According to r²SCAN on HSE06 geometries, interstitial H in diamond-cubic Ge (space group Fd-3m) (at the measured lattice, charge 0, spin 1/2, about D3d symmetry) (remark: this charge is never the stable one; probably depends on the cell's size) has a total spin-up minus spin-down population of the Ge atoms of 0.94 electrons and a total spin-up minus spin-down population of the H atoms of 0.06 electrons.

At the PBEsol on HSE06 geometries level, an antimony substitutional on germanium next to a vacant germanium site (SbGe–VGe) in rutile germanium dioxide (space group #136) (q = -2, S = 1/2, approximately C1 symmetry) shows a total spin-up minus spin-down population of the Ge atoms of -0.02 electrons, a total spin-up minus spin-down population of the O atoms of 1.02 electrons and a total spin-up minus spin-down population of the Sb atoms of 0.00 electrons.

At the r²SCAN on HSE06 geometries level, a mercury substitutional on silicon (HgSi) in zinc-blende SiGe (chemically ordered alloy, net charge 0, total spin 1, point group approx. C3v) (remark: the ground state is unsure) shows a total spin-up minus spin-down population of the Ge atoms of 1.20 electrons, a total spin-up minus spin-down population of the Hg atoms of 0.20 electrons and a total spin-up minus spin-down population of the Si atoms of 0.59 electrons.